Computed values

## 4H-silicon carbide, Sc-C pair (Sc_Si–Cᵢ), 4H polytype, charge -1, Cs symmetry, local vibrational mode: the highest of 3, mainly a stretch of C-C
RPBE at r²SCAN's lattice results
harmonic wavenumber: 1471 cm-1

## Si(100) (clean, p(2×2), buckled dimers), etch step Br2(g) → 2 Br (each on 1 Si) (Br2 breaking its Br-Br bond), 1.18 nm² cell
r²SCAN+rVV10 results
remark: its k-points omit Γ, so the gap may be too wide
highest occupied level of the slab (before the step, relative to vacuum): -5.35 eV
lowest unoccupied level of the slab (before the step, relative to vacuum): -4.90 eV

## (321) twin boundary in θ-CuAl2
DFT-r2SCAN results
remark: may include another fault beside the boundary
shortest Al-Al distance: 2.65 Å
shortest Al-Cu distance: 2.43 Å
shortest Cu-Cu distance: 2.39 Å

## low-density a-InGaZnO₄ model with ρ = 5.24 g·cm⁻³, O atom (bonded to 2 In and 1 Ga; 2.80 Å from the defect) at an O vacancy holding two H (charge 0; as two H on metals; the missing O was bonded to 1 In, 1 Ga and 1 Zn; nearest metals Ga at 1.7 Å, Zn at 1.8 Å, In at 2.7 Å, Zn at 2.8 Å and In at 3.5 Å)
LAK on r²SCAN geometries results
remark: such values missed their lab check; a learned potential made the glass
quadrupole coupling C_Q of ¹⁷O: 4.73 MHz

## aqueous reaction Si(NH₂)₂F-NHSiH₃ + HF₂⁻ (Si–N scission, SiN_x cluster model), 2 further explicit waters, etchant at 1 mol/L, associative path
ωB97M-V/C-PCM//B3LYP-D4 results
remark: this method missed its lab check
Gibbs energy of the reactant complex relative to the separated reactants (25 °C): 28.0 kJ/mol
Gibbs energy of the first transition state relative to the separated reactants (Si-F forms, 25 °C): 49.5 kJ/mol
Gibbs energy of the first intermediate relative to the separated reactants (adduct, 25 °C): 12.6 kJ/mol
Gibbs energy of the second transition state relative to the separated reactants (2 H transfers, 25 °C): 12.3 kJ/mol
Gibbs energy of the second intermediate relative to the separated reactants (adduct, 25 °C): -23.9 kJ/mol
Gibbs energy of the third transition state relative to the separated reactants (Si-F forms, 25 °C): 36.7 kJ/mol

## InHI₂⁻(g) → InHI⁻(g) + I(g)
ωB97M-V//ωB97X-D3(BJ) results
remark: not checked against measurements
dissociation energy at 0 K: 2.27 eV

## clean (111) surface of copper, reaction RuCp2 → C10H9Ru* + H* (by C-H scission; RuCp2 = bis(cyclopentadienyl)ruthenium) at a full inhibitor layer of butylphosphonic acid (bound by BuPO3H2 → PC4H10O3* + ½ H2; 5.4 per nm²), less one molecule per cell,, 1.48 nm² cell
rev-vdW-DF2//r²SCAN+rVV10 results
remark: not checked against measurements; a higher saddle may lie on the way; an unconfirmed saddle; the inhibitors move aside, over an unknown barrier; the reference layer relaxed to a lower form
transition-state energy (relative to the separated reactants): 3.58 eV
activation barrier (from the adsorbed state): 4.00 eV
shift of the transition-state energy by the inhibitor (inhibited less uninhibited surface, each at its best site): 3.11 eV

## Hf₀.₅Zr₀.₅O₂:(Gd,Ta) in the polar Pca2₁ phase, on 3.12% and 3.12% of cation sites respectively, stress-free, one quasi-random Hf15Zr15GdTaO64 cell, single domain, axis 1 the long one and 3 along the polarization as counted from fluorite
DFT-PBEsol results
remark: not checked against measurements
piezoelectric constant d33: -2.4 pm/V
piezoelectric constant d31: -2.9 pm/V
piezoelectric constant d32: -2.3 pm/V
piezoelectric constant d15: -2.9 pm/V
piezoelectric constant d24: 8.7 pm/V
piezoelectric constant d33,f of a clamped film (along c): -4.06 pm/V

## bare W(110) vs. amorphous Si₃N₄, NH₂ and NH densities 4.3 and 4.3 nm⁻², initial uptake of HfCl4 after the inhibitor C6H6 (100 Pa; a layer with a one-molecule gap in each cell wherever it stays), precursor at 10 Pa
transition-state theory on r²SCAN+rVV10 (no better than guessing on published processes) results
remark: this method missed its lab check on sticking probabilities; first steps on ideal surfaces, not a film's selectivity; one patch of a glass that a learned potential made; the slab has a lower form; this approach missed its lab check on selectivity; uptake on Si3N4 may be too high; uptake on W(110) may be too high
log10 of the uptake rate on W(110) over that on Si3N4 (150 °C): 0.0
log10 of the uptake rate on W(110) over that on Si3N4 (250 °C): 0.0
log10 of the uptake rate on W(110) over that on Si3N4 (350 °C): 0.0

## phosphorus-doped oxide (PSG) with 1 P per 8 Si (Si₃₂P₄O₇₄ cell), reaction Si-O + NH3 → Si-NH2 + H-O of one molecule with one Si-O bond, at one 1.65 Å bond picked for a low transition state, with the attacked Si bonded to 4 O, and the leaving O to 1 P and 1 Si at an angle of 153° to the bond, before the molecule comes
r²SCAN+rVV10 results
remark: the glass is a bond-switching model
Bader charge of the attacked Si: 3.27 e
Bader charge of the leaving O: -1.61 e

## rhodium aluminide (RhAl) (space group Pm3̄m), freestanding (110) thin film (t = 4 nm), 19 atomic layers, 300 K, current along [1-10]
PBEsol + non-self-consistent spin-orbit coupling on rescaled r²SCAN geometries results
remark: not checked against measurements
ballistic conductance per width (Fermi level shifted by -0.2 eV): 17.8 G₀/nm
ballistic conductance per width (Fermi level shifted by -0.1 eV): 17.9 G₀/nm
ballistic conductance per width (Fermi level shifted by +0.1 eV): 20.5 G₀/nm
ballistic conductance per width (Fermi level shifted by +0.2 eV): 23.9 G₀/nm

## a free-standing (001) film of 7 cation layers cut from θ (C2/m) Al2O3, indexed on a 11.8 × 2.9 × 5.6 Å cell, bare
r²SCAN+rVV10 results
remark: not checked against measurements
mean cation Bader charge in cation layer 1 (counted from the face with the higher vacuum level): 2.49 e
mean cation Bader charge in cation layer 2 (counted from the face with the higher vacuum level): 2.50 e
mean cation Bader charge in cation layer 3 (counted from the face with the higher vacuum level): 2.50 e
mean cation Bader charge in cation layer 4 (counted from the face with the higher vacuum level): 2.50 e
mean cation Bader charge in cation layer 5 (counted from the face with the higher vacuum level): 2.50 e
mean cation Bader charge in cation layer 6 (counted from the face with the higher vacuum level): 2.50 e